Computed values

1. tetragonal ZrY₄N₅ (I4/m): r²SCAN+rVV10, for the best-conducting or the mean polarisation lowest plasmon energy (best-conducting or mean polarization) 1.62 eV
2. rhombohedral PtTe₂ (R3̄m): r²SCAN, for the best-conducting or the mean polarisation (remark: above a zero of ε1 at 0.46 eV that is too damped to count) lowest plasmon energy (best-conducting or mean polarization) 18.66 eV
3. cubic SnPdLi₂ (F4̄3m): r²SCAN+rVV10, for the best-conducting or the mean polarisation (remark: above a zero of ε1 at 2.82 eV that is too damped to count) lowest plasmon energy (best-conducting or mean polarization) 13.15 eV
4. tetragonal Mo₂W₂TlK₂O₁₂ (P4̄m2): r²SCAN, for the best-conducting or the mean polarisation lowest plasmon energy (best-conducting or mean polarization) 1.85 eV
5. rhombohedral VGaNa₄O₄ (R3̄m), wavelength: 633, thickness: 10: r²SCAN+U, for the best-conducting or the mean polarisation lowest plasmon energy (best-conducting or mean polarization) 2.50 eV, photon energy for an interband contribution of 1 to the imaginary permittivity (light polarized along the best-conducting direction or polarization-averaged) 1.53 eV
6. monoclinic Ba₃RbO₂ (P2₁/m): r²SCAN, for the best-conducting or the mean polarisation lowest plasmon energy (best-conducting or mean polarization) 2.07 eV
7. Ti2O2N (C2/c): r²SCAN, for the best-conducting or the mean polarisation lowest plasmon energy (best-conducting or mean polarization) 1.93 eV
8. tetragonal AlCs₈O₄ (I4̄2m), wavelength: 555, thickness: 200: r²SCAN, for the best-conducting or the mean polarisation lowest plasmon energy (best-conducting or mean polarization) 1.50 eV, photon energy for an interband contribution of 1 to the imaginary permittivity (light polarized along the best-conducting direction or polarization-averaged) 5.10 eV